Calculated properties

According to r2SCAN+rVV10, amorphous Si57Ba18B15Al10 oxynitride with 10% N (remark: a learned potential made the glass) has an average bond distance of 1.981 Å and a formation energy of -2.812 eV/atom.